Simulation summary

formula; space group; case; theory; remark; result
TaRhNi; P63/mmc; -; DFT-LDA; doubtful; density of states within about 0.2 eV of the Fermi energy 0.416 states/eV per atom
Ba₄O₃F; Pm3̄m, No. 221; -; HISS; -; density of states within about 0.2 eV of the Fermi energy 0.211 states/eV per atom
SrScGa₂; Amm2, No. 38; -; HSE; -; "density of states within about 0.2 eV of the Fermi energy 0.465 states/eV per atom; average Fermi velocity 4.698 10⁵ m/s"
AgCu₂Al; P6̄m2, No. 187; -; LDA (VWN); -; "density of states within about 0.2 eV of the Fermi energy 0.220 states/eV per atom; average Fermi velocity 9.518 10⁵ m/s"
TiAuIn₂; P4/mmm, No. 123; -; HSE; -; "density of states within about 0.2 eV of the Fermi energy 0.462 states/eV per atom; average Fermi velocity 5.237 10⁵ m/s; isotropic shear modulus μ (Hill approximation) 42.83 GPa; E_VRH 113.5 GPa; c11 153.3 GPa; c12 85.70 GPa"
Al4NSb3; I-42m; +1.5% uniaxial strain along [110]; GGA-PBEsol; -; "density of states within about 0.2 eV of the Fermi energy 0.086 states/eV per atom; strain energy per atom 1.427 meV atom⁻¹; uniaxial stress σ (positive in tension) 1.327 GPa"
Nb2PtAl3; Cmmm; -; DFT-LDA; -; density of states within about 0.2 eV of the Fermi energy 0.313 states/eV per atom
TiMoS₃Se; P3m1, No. 156; uniaxial strain ∥ [112̄0]: +2.25%, transverse dimensions constant; GFN1-xTB (tight binding); doubtful: it relaxed to a cell whose proportions differ from the given one's by over 8%; "density of states within about 0.2 eV of the Fermi energy 0.693 states/eV per atom; strain energy per atom 3.662 meV atom⁻¹; uniaxial stress σ (positive in tension) 2.783 GPa"
NbMo₂Cu; P4/mmm, No. 123; -; PBEsol+SOC; -; density of states within about 0.2 eV of the Fermi energy 0.724 states/eV per atom
Ti₂Pt₂Cu₂InAl; P4̄m2, No. 115; -; rVV10; -; density of states within about 0.2 eV of the Fermi energy 0.480 states/eV per atom
La₂Pd₂GeAs; P6̄m2, No. 187; -; HSEsol+SOC; -; density of states within about 0.2 eV of the Fermi energy 0.453 states/eV per atom
Rh2Cu3; R-3m; -; HSE; -; "density of states within about 0.2 eV of the Fermi energy 0.590 states/eV per atom; isotropic shear modulus μ (Hill approximation) 81.93 GPa; E_VRH 213.3 GPa; c11 339.9 GPa; c12 116.7 GPa; c13 105.1 GPa"
SnSTe; C2/m; -1.6% biaxial strain in the (100) plane; rVV10; -; "density of states within about 0.2 eV of the Fermi energy 0.262 states/eV per atom; strain energy per atom 3.586 meV atom⁻¹; average in-plane stress (σxx + σyy)/2 (tensile > 0) -1.370 GPa"
Hf₂Nb₃N₄; P3̄m1, No. 164; -; HSE; -; density of states within about 0.2 eV of the Fermi energy 0.265 states/eV per atom
NbZrAg; I4mm, No. 107; -; WC; -; "density of states within about 0.2 eV of the Fermi energy 0.859 states/eV per atom; average Fermi velocity 3.537 10⁵ m/s"
TaTiGeSi3; C2; -; GGA-PBEsol; -; "density of states within about 0.2 eV of the Fermi energy 0.258 states/eV per atom; isotropic shear modulus μ (Hill approximation) 125.3 GPa; E_VRH 300.7 GPa; isotropically averaged Drude plasma energy 4.247 eV; (ρλ)_avg over directions 20.51 10⁻¹⁶ Ω m²; Poisson's ratio from the Hill-averaged bulk and shear moduli 0.200"